{"compound": "Ni substituting for Al at the Σ5 (310)[001] symmetric tilt grain boundary in CsCl-type RuAl", "system": "3.55 solute atoms per nm²", "method": "LDA + Landauer transport", "remark": "the same calculation in r2SCAN missed its lab check on pure metals' clean boundaries; what a magnetic solute adds depends strongly on the functional; the functionals differ on the solute's moment; may not be converged; its magnetic state is unsure", "spin-up resistance-area product [fΩ m²]": 4.60, "RA_↓ [fΩ m²]": 4.60}
{"compound": "Mn-decorated (10-11)[1-210] symmetric tilt grain boundary in hcp Ru", "system": "substitutional at Ru site, 7.6 solute atoms/nm²", "method": "LDA + Landauer transport", "remark": "the same calculation in r2SCAN missed its lab check on pure metals' clean boundaries; the functionals differ widely on the added resistance; what a magnetic solute adds depends strongly on the functional; the functionals differ on the solute's moment; may not be converged; its magnetic state is unsure", "spin-up resistance-area product [fΩ m²]": 0.631, "RA_↓ [fΩ m²]": 0.631}
{"compound": "C11b MoSi2 (112)[1-10] symmetric tilt GB with Mn on Mo sites", "system": "with 2.44 solute atoms per square nanometre", "method": "LDA + Landauer transport", "remark": "the same calculation in r2SCAN missed its lab check on pure metals' clean boundaries; what a magnetic solute adds depends strongly on the functional; the functionals differ on the solute's moment; may not be converged; sensitive to the cell, as the crystal has few channels; its magnetic state is unsure", "spin-up resistance-area product [fΩ m²]": 53.1, "RA_↓ [fΩ m²]": 31.8}
{"compound": "Ni-site Mn in the Σ5 (310)/[001] symmetric tilt GB of NiAl with the CsCl structure", "system": "with 3.86 solute atoms per square nanometre", "method": "PBEsol + Landauer transport", "remark": "the same calculation in r2SCAN missed its lab check on pure metals' clean boundaries; what a magnetic solute adds depends strongly on the functional; may not be converged", "spin-up resistance-area product [fΩ m²]": 1.22, "RA_↓ [fΩ m²]": 2.17}
{"compound": "interlayer of oxygen (28.6 atoms/nm²) sandwiched between two (001) surfaces of B20-type CoSi", "system": "stacking from bottom to top, close-packed rows parallel", "method": "LDA + Landauer transport", "remark": "the same calculation in r2SCAN missed its lab check on sharp joins of pure metals; an idealized interface; may not be converged; sensitive to the cell, as the crystal has few channels; tunneling, so only an order of magnitude; its magnetic state is unsure; a lower structure may exist", "spin-up resistance-area product [fΩ m²]": 3980, "RA_↓ [fΩ m²]": 8450}
{"compound": "Co-containing symmetric tilt CSL boundary Σ13 (510)[001] in fcc-Cu", "system": "substitutional at Cu site, 3.07 solute atoms/nm²", "method": "PBEsol + Landauer transport", "remark": "the same calculation in r2SCAN missed its lab check on pure metals' clean boundaries; the functionals differ widely on the added resistance; what a magnetic solute adds depends strongly on the functional; may not be converged", "spin-up resistance-area product [fΩ m²]": 0.256, "RA_↓ [fΩ m²]": 1.11}
{"compound": "Mn at the Σ5 [001] symmetric tilt grain boundary with (210) boundary plane in fcc Rh", "system": "substitutional at Rh site, 6.19 solute atoms/nm²", "method": "PBEsol + Landauer transport", "remark": "the same calculation in r2SCAN missed its lab check on pure metals' clean boundaries; what a magnetic solute adds depends strongly on the functional; may not be converged", "spin-up resistance-area product [fΩ m²]": 0.962, "RA_↓ [fΩ m²]": 1.17}
{"compound": "L10 TiAl(101) / 4 atomic planes of hcp Ru(0001) / L10 TiAl(101) junction", "system": "bottom → top, 2:4:2 in-plane cells, strain ε_max = 2.7%, 0° between close-packed rows, aligned leads", "method": "PBEsol + Landauer transport", "remark": "the same calculation in r2SCAN missed its lab check on sharp joins of pure metals; an idealized interface; its magnetic state is unsure", "spin-up resistance-area product [fΩ m²]": 2.89, "RA_↓ [fΩ m²]": 2.89}
{"compound": "D022 Al3Ti(112) / 7.3 O atoms per nm² / D022 Al3Ti(112) junction", "system": "written bottom/top, close-packed rows ∥, the two leads aligned with each other", "method": "r2SCAN + Landauer transport", "remark": "this method missed its lab check on sharp joins of pure metals; an idealized interface; it has moments that may be an artifact; a lower structure may exist", "spin-up resistance-area product [fΩ m²]": 3.62, "RA_↓ [fΩ m²]": 3.62}
{"compound": "Mn at the Σ9 (221)[1-10] symmetric tilt grain boundary in fcc Ir", "system": "substituting for Ir, 1.13 solute atoms per nm²", "method": "LDA + Landauer transport", "remark": "the same calculation in r2SCAN missed its lab check on pure metals' clean boundaries; what a magnetic solute adds depends strongly on the functional; may not be converged", "spin-up resistance-area product [fΩ m²]": 1.22, "RA_↓ [fΩ m²]": 1.33}
{"compound": "Mn-doped Σ5 (210)[001] symmetric tilt grain boundary in bcc Mo", "system": "substitutional at Mo site, 1.13 solute atoms/nm²", "method": "LDA + Landauer transport", "remark": "the same calculation in r2SCAN missed its lab check on pure metals' clean boundaries; what a magnetic solute adds depends strongly on the functional; the functionals differ on the solute's moment; may not be converged; its magnetic state is unsure", "spin-up resistance-area product [fΩ m²]": 1.73, "RA_↓ [fΩ m²]": 1.73}
{"compound": "fcc Cu(001) / Ru-terminated CsCl-type RuAl(001) junction", "system": "bottom-to-top order, 13:10 surface-cell match, maximum strain 1.7%, 15° twist between close-packed rows of successive crystals", "method": "PBEsol + Landauer transport", "remark": "the same calculation in r2SCAN missed its lab check on sharp joins of pure metals; an idealized interface; its magnetic state is unsure; a layer is distorted or partly rebuilt; a lower structure may exist", "spin-up resistance-area product [fΩ m²]": 2.14, "RA_↓ [fΩ m²]": 2.14}
{"compound": "MnP-type NiSi(010) / 4 atomic planes of hcp Ti(0001) / MnP-type NiSi(010) junction", "system": "bottom-to-top order, 1:4:1 commensurate interface supercell (surface cells per layer), max. strain 3.4%, layer-to-layer twist of close-packed rows 13°, then 13°", "method": "PBEsol + Landauer transport", "remark": "the same calculation in r2SCAN missed its lab check on sharp joins of pure metals; an idealized interface; a layer is distorted or partly rebuilt; its magnetic state is unsure", "spin-up resistance-area product [fΩ m²]": 6.62, "RA_↓ [fΩ m²]": 6.62}
{"compound": "symmetric tilt grain boundary in hcp Ti with tilt axis [1-100] and grain boundary plane (11-27)", "method": "LDA + Landauer transport", "remark": "the same calculation in r2SCAN missed its lab check; a lower structure may exist; may depend on the cell's size; its magnetic state is unsure", "spin-up resistance-area product [fΩ m²]": 6.55, "RA_↓ [fΩ m²]": 6.55}
{"compound": "fcc Cu(111) / 1 atomic plane of hcp Ru(0001) / fcc Cu(111) junction", "system": "written from the bottom layer up, lattice-matched with 13:12:13 surface cells, strains up to 1.8%, close-packed rows misoriented by 16° at the lower interface and 16° at the upper, upper lead in the same crystal orientation as the lower", "method": "PBEsol + Landauer transport", "remark": "the same calculation in r2SCAN missed its lab check on sharp joins of pure metals; an idealized interface; a layer is distorted or partly rebuilt; its magnetic state is unsure; a lower structure may exist", "spin-up resistance-area product [fΩ m²]": 0.894, "RA_↓ [fΩ m²]": 0.894}